First-principles data

We ran r²SCAN on Zr₅Sn (Cmmm, No. 65) and found that its mass density is 7.00 g cm⁻³, its cohesive energy per atom is 5.53 eV per atom and its DOS(EF) is 0.876 per eV per atom.